{"formula": "BN", "sg": "Fmm2", "case": "sheet, 2 layers", "xc": "rev-vdW-DF2", "ionization energy [eV]": 5.92}
{"formula": "MoNi", "sg": "P4/nmm", "case": "(100) surface, 11.0 Å film", "xc": "DFT-PBE", "γ_surf [J/m^2]": 2.37}
{"formula": "MgO", "sg": "Fm-3m", "case": "(001) surface, 4.2 Å film", "xc": "DFT (LDA)", "γ_surf [J/m^2]": 1.17, "observed": "surface energy = 1.2 J/m² (rock-salt, (001) face)"}
{"formula": "scheelite SrWO4", "sg": "I41/a", "xc": "HSE06@PBE", "computed widest gap in the density of states around EF [eV]": 6.360, "computed highest occupied to lowest unoccupied eigenvalue gap [eV]": 6.360}
{"formula": "half-Heusler ScPtSb", "xc": "WC", "computed widest gap in the density of states around EF [eV]": 0.641, "computed highest occupied to lowest unoccupied eigenvalue gap [eV]": 0.641}
{"formula": "LiGaO2", "sg": "I41/amd", "case": "(001) surface, 4.3 Å film", "xc": "DFT-PBEsol", "EA [eV]": 4.87}
{"formula": "PbI2", "case": "two-dimensional structure", "xc": "DFT-PBE", "computed energy gap [eV]": 2.53}
{"formula": "orthorhombic GeTiO4 (1 0 0) surface", "sg": "Cmmm", "case": "9.7-Å-thick slab", "xc": "DFT-PBE", "EA [eV]": 6.43}
{"formula": "Bi2Te3-type In2Te3", "case": "two-dimensional structure, 2-layer slab", "xc": "DFT-PBE", "D(E) averaged from about 0.2 eV below to about 0.2 eV above EF [states/eV per atom]": 0.340}
{"formula": "monoclinic CuP2 (1 1 0) surface", "sg": "P21/c", "case": "3.5-Å-thick slab", "xc": "DFT (r2SCAN)", "nearest-neighbor distance averaged over all atoms [Å]": 2.226, "slab thickness between the outermost nuclei [Å]": 3.253, "minimum nearest-neighbour distance [Å]": 2.166}
{"formula": "monoclinic Na2Zn2O3", "sg": "P21/c", "case": "neutral Zn monovacancy, 28 atoms per supercell, pure elements as reference", "xc": "DFT-PBEsol", "defect formation energy [eV]": 4.77}
{"formula": "HgZnSeTe", "sg": "P3m1", "xc": "PET-OMAD-S (machine-learned potential)", "elastic stiffness c44 [GPa]": 14.97, "Hill-averaged Poisson ratio": 0.338, "polycrystalline longitudinal sound velocity [km/s]": 3.235, "polycrystalline shear wave velocity [km/s]": 1.599, "ΘD (elastic) [K]": 175.4}
{"formula": "cuprite-type Ag2O", "case": "neutral Li interstitial, 24-atom supercell", "xc": "DFT-PBE", "computed highest occupied to lowest unoccupied eigenvalue gap [eV]": 0.000}
{"formula": "tetragonal WSi2", "case": "Al at the Si position, sublattice concentration 1/18", "xc": "DFT-PBEsol", "remark": "doubtful: it includes the strain energy of another functional's geometry", "substitutional energy [eV]": 0.26}
{"formula": "monoclinic GaBAl2As2Sb2 (0 1 0) surface", "sg": "Cm", "case": "4.0-Å-thick slab", "xc": "DFT-PBEsol", "γ_surf [J/m^2]": 0.54}
{"formula": "monoclinic HfZrN2O", "sg": "Cm", "case": "neutral N monovacancy (site 4 of 6), 30-atom supercell", "xc": "TPSS", "computed widest gap in the density of states around EF [eV]": 1.026, "computed highest occupied to lowest unoccupied eigenvalue gap [eV]": 0.000}